DFT results

AlLi₃N₂ (Ia3̄) by HSE06 hybrid DFT => ε_inf 4.13, index of refraction (n) 2.03, birefringence δ 0.000, reflectivity below the band gap 0.116, optical polarizability 6.38 Å³ per formula unit
FeCrO3 (R-3) by HSE06 hybrid DFT => ε_inf 5.79, index of refraction (n) 2.41, birefringence δ 0.056, reflectivity below the band gap 0.170, optical polarizability 7.30 Å³ per formula unit